First-principles data

NiTiSrP<sub>2</sub> (space group I-4m2) | r²SCAN | states at the Fermi level per eV per atom of its element (Sr 4d) 0.031 | states at the Fermi level per eV per atom of its element (Ti 3d) 0.19 | states at the Fermi level per eV per atom of its element (Ni 3d) 0.19 | states at the Fermi level per eV per atom of its element (P 3p) 0.026
InAu<sub>3</sub>Y<sub>2</sub> (space group Fmmm) | r²SCAN | states at the Fermi level per eV per atom of its element (Y 4d) 0.70 | states at the Fermi level per eV per atom of its element (Au 5d) 0.066 | states at the Fermi level per eV per atom of its element (In 5s) 0.040 | states at the Fermi level per eV per atom of its element (In 5p) 0.61
Cr<sub>4</sub>NbZr (space group F-43m) | r²SCAN | states at the Fermi level per eV per atom of its element (Zr 4d) 0.27 | states at the Fermi level per eV per atom of its element (Nb 4d) 0.32 | states at the Fermi level per eV per atom of its element (Cr 3d) 0.59
D019 Cd<sub>3</sub>Mg | r²SCAN | states at the Fermi level per eV per atom of its element (Cd 4d) 0.006
SnPd<sub>2</sub>Y<sub>2</sub> (space group Immm) | r²SCAN | states at the Fermi level per eV per atom of its element (Y 4d) 0.50 | states at the Fermi level per eV per atom of its element (Pd 4d) 0.10 | states at the Fermi level per eV per atom of its element (Sn 5s) 0.017 | states at the Fermi level per eV per atom of its element (Sn 5p) 0.27
GaCoY<sub>3</sub> (space group C2/m) | r²SCAN | states at the Fermi level per eV per atom of its element (Y 4d) 0.60 | states at the Fermi level per eV per atom of its element (Co 3d) 0.49 | states at the Fermi level per eV per atom of its element (Ga 4s) 0.017 | states at the Fermi level per eV per atom of its element (Ga 4p) 0.21
Mn<sub>2</sub>NbHf (space group P4/mmm) | r²SCAN | states at the Fermi level per eV per atom of its element (Hf 5d) 0.38 | states at the Fermi level per eV per atom of its element (Nb 4d) 0.85 | states at the Fermi level per eV per atom of its element (Mn 3d) 0.25
AgZr<sub>2</sub> (space group P4/nmm) | r²SCAN | states at the Fermi level per eV per atom of its element (Zr 4d) 1.22 | states at the Fermi level per eV per atom of its element (Ag 4d) 0.040